crystal; case; method; remark; result
clean Ru(0001); "reaction [C5H7O2]* + Ru(PhEt)(Et-chd) → [C5H7O2]Ru(PhEt)* + Et-chd (Ru(PhEt)(Et-chd) = (1-ethyl-1,4-cyclohexadiene)(ethylbenzene)ruthenium) at a full inhibitor layer of acetylacetone (enol) (bound by Hacac → C5H7O2* + ½ H2; 2.5 per nm²), less one molecule per cell,, surface cell area 1.57 nm²"; rev-vdW-DF2//r2SCAN+rVV10; "not checked against measurements; from a constrained structure, not a true saddle; the constraint may raise the top; the true top may be higher"; "transition-state energy (relative to the separated reactants) 1.49 eV; activation barrier (from the adsorbed state) 2.51 eV"
amorphous SiO2 with 4.1 OH per nm²; "reaction O-[C3H9Si]* + Ru(acac)3 → O-Ru(acac)2* + [C3H9Si]acac (Ru(acac)3 = tris(acetylacetonato)ruthenium) at a full inhibitor layer of (dimethylamino)trimethylsilane (bound by SiMe3(NMe2) + H* → SiC3H9* + C2H7N; 2.8 per nm²), less one molecule per cell,, 1.45 nm² cell"; optB88-vdW//r2SCAN+rVV10; "not checked against measurements; a higher saddle may lie on the way; one patch of a glass that a learned potential made; the slab has a lower form"; transition-state energy (relative to the separated reactants) 2.16 eV
a-Si3N4 slab terminated by NH2 (4.3 nm⁻²) and NH (4.3 nm⁻²); reaction N-H* + GeCl4 → N-GeCl3* + HCl, surface cell area 1.16 nm²; r2SCAN+rVV10; "this method missed its lab check on barriers; its edge-sharing tetrahedra may be unusually reactive; one patch of a glass that a learned potential made; the slab has a lower form"; transition-state energy (relative to the separated reactants) -0.38 eV